Calculated properties

Task: estimate the r2SCAN result for hexagonal diamond Si in No. 194.
Answer: calculated lowest direct bandgap 1.363 eV
Experiment gives Si (Fd-3m) a smallest direct gap of 3.4 eV (298 K, at Γ).

Q: What does r2SCAN give for HfZrSbP in No. 187 (with the lattice vectors of HfZrAsP)?
A: The mean nearest-neighbour (NN) spacing is 2.599 Å and the mean bond length between the Sb site and its 6 nearest neighbours is 2.844 Å.

Q: What does SevenNet-l3i5 (machine-learned potential) give for TaMoCo10 in No. 148?
A: The min. optical phonon freq. at Γ (imag. as negative) is 58.37 cm-1.

Q: What does r2SCAN give for SmBi2O4Cl in No. 123 (remark: doubtful: the cell isn't fully relaxed)?
A: The calculated Eg is 0.53 eV.

Q: What does PBEsol give for RbNaGeF6 in No. 149?
A: The formation energy from the elements is -2.75 eV/atom.

Q: What does r2SCAN give for LuPt2Ni in No. 123?
A: The electronic DOS in a window of about ±0.2 eV centered on the Fermi energy is 0.581 states/eV per atom, the average vF is 3.589 10⁵ m/s, the electron spin polarization in an energy window around EF is -65.40 % and the largest local magnetic moment (spin contribution) is 0.512 Bohr magnetons.

Task: estimate the PBEsol+SOC result for Ca2FeIr4Ge3 in No. 115.
Answer: electronic DOS in a window of about ±0.2 eV centered on the Fermi energy 0.577 states/eV per atom, largest local magnetic moment (spin contribution) 2.710 Bohr magnetons and magnitude of the largest atomic orbital magnetic moment 0.089 Bohr magnetons

Task: estimate the PET-OMAD-S (machine-learned potential) result for CoRh2Te2Se2 in Imma.
Answer: G_VRH 28.65 GPa, isotropic Young's modulus in the Voigt–Reuss–Hill (VRH) scheme 79.42 GPa, Poisson's ratio (Voigt–Reuss–Hill average) 0.386, polycrystalline longitudinal elastic wave velocity vl 4.389 km s⁻¹, S-wave velocity of the polycrystalline material 1.891 km s⁻¹ and θD from the mean sound velocity 234.1 K